First-principles data

ScAgS2 [I-42d, tetragonal]
functional: PET-MAD-S 1.6 (machine-learned potential)
shear modulus (VRH average): 7.39 GPa
aggregate Young's modulus Y (VRH): 21.24 GPa
elastic modulus C11: 61.82 GPa
elastic modulus C12: 51.61 GPa
elastic modulus C13: 53.54 GPa
elastic modulus C33: 64.10 GPa

InAu2Ba2 [Immm, orthorhombic]
functional: PET-MAD-S 1.6 (machine-learned potential)
shear modulus (VRH average): 16.13 GPa
aggregate Young's modulus Y (VRH): 42.51 GPa
maximum zone-centre phonon frequency ω_max of the modelled cell: 99.21 1/cm
ν_VRH: 0.318
polycrystalline longitudinal sound velocity: 2.675 km/s
S-wave velocity of the polycrystalline material: 1.383 km/s